Simulation summary

DFT-PBEsol gives neutral F_i in cassiterite (SnO2) (24-site supercell) a cell spin magnetic moment of 1 μ_B and a maximum atom-resolved spin moment of 0.321 μ_B. PBE+D3 gives a neutral Se vacancy (site 3 of 5) in In6Se5S (space group Cm) (36-atom cell) a calculated max. energy gap near E_F of 0.462 eV and a calculated E_LUMO − E_HOMO of 0.462 eV. DFT-r2SCAN predicts that Al2Ru4TaTi (11-20) (space group R-3m, no. 166) (8.6 Å thick layer) has a N(E) within ~0.2 eV of E_F of 0.451 states/eV per atom. MACE-MPA-0 (machine-learned potential) predicts that ordered Cd0.8Hg0.2Te (space group R3m, no. 160) has an enthalpy of formation of -0.43 eV per atom. DFT-PBE gives HfTiGe2O8 (space group I-4m2) an atomic volume of 11.3 Å³/atom. DFT-r2SCAN gives Te_Se (next to 3 Cd and 1 Zn) in ordered Cd0.5Zn0.5Se (space group P3m1, no. 156) (1 out of 16) a substitutional energy of 0.76 eV. DFT-PBE predicts that ordered In0.2Ga0.8As (100) (space group Imm2, no. 44) (8.3 Å thick layer) has a mean nearest-neighbor separation of 2.498 angstrom, a separation of the film's two opposite outermost atomic planes of 6.837 angstrom and a minimum interatomic distance of 2.466 angstrom. DFT (LDA) gives neutral V_Cd in ZnCd2S2Se (space group I-4m2, no. 119) (relative to the pure elements, supercell of 30 atoms) a ΔE_f of 3.10 eV.